r²SCAN+rVV10 gives a free-standing (101) film of 2 cation layers cut from tetragonal (P42/nmc) ZrO2 (indexed on a 3.6 × 3.6 × 5.2 Å cell, with 4 H2O taken up on each face per 45 Å² cell) (remark: not checked against measurements; sensitive to the arrangement of H; the k-mesh can miss a band edge) an ionization energy averaged over both surfaces of 6.08 eV, an average electron affinity (EA) of the top and bottom surfaces of 1.12 eV and a computed band gap Eg (counting any surface states) of 4.95 eV. r²SCAN+rVV10 predicts that an unsupported (010) nanosheet comprising 6 cationic layers of orthorhombic Pca21-Hf0.5Zr0.5O2 (polar axis c, Hf and Zr in alternate planes, with 1 HF taken up on each face per 27 Å² cell) (remark: the same calculation in HSE06 missed its lab check; sensitive to the arrangement of H; the k-mesh can miss a band edge) has a mean bulk-based ionization potential (IP) of the top and bottom surfaces of 8.30 eV. HSE06 on r²SCAN+rVV10 geometries gives an unsupported (001) nanosheet comprising 6 cationic layers of orthorhombic Pca21-HfO2 (polar axis c, with 1 H2O taken up on each face per 26 Å² cell, faces named by its polarization as cut) (remark: not checked against measurements; the film left that phase as it relaxed, and what it became depends on the search; sensitive to the arrangement of H; the k-mesh can miss a band edge) an ionization potential E_vac − E_VBM at the positively polarized surface of 7.60 eV, an ionization potential (IP) of the negative polar face of 7.60 eV, an electron affinity (EA) on the face with positive polarisation charge of 1.89 eV, a P− surface electron affinity of 1.89 eV and a computed band gap Eg (counting any surface states) of 5.71 eV.